formula & symmetry & case & theory & remark & result \\
\hline
ZB indium phosphide & - & Zn$_\text{In}$-Cd$_\text{In}$ pair & hybrid DFT (HSE06) & Cd_In–Zn_In(-1) may not be converged & total magnetization for charge state q = -1 1 μ_B \\
diamond cubic silicon & Fd$\bar{3}$m, cubic & Sb$_\text{Si}$-Al$_\text{Si}$ pair & hybrid DFT (HSE06) & - & total magnetization for charge state q = 0 0 μ_B \\
m-zirconium dioxide & - & Ga$_\text{Zr}$-Ca$_\text{Zr}$ pair & hybrid DFT (HSE06) & - & total magnetization for charge state q = -3 0 μ_B \\
alpha-Al2O3 & R-3c & Ti on Al's site next to Y on Al's site & hybrid DFT (HSE06) & - & total magnetization for charge state q = +2 1 μ_B; total magnetization for charge state q = +1 0 μ_B; total magnetization for charge state q = 0 1 μ_B; total magnetization for charge state q = -1 2 μ_B; total magnetization for charge state q = -2 3 μ_B \\